Computed values

crystal, functional, bulk elastic modulus [GPa]
Cr3Si-type Nb3Rh, MACE-MPA-0 (machine-learned potential), 194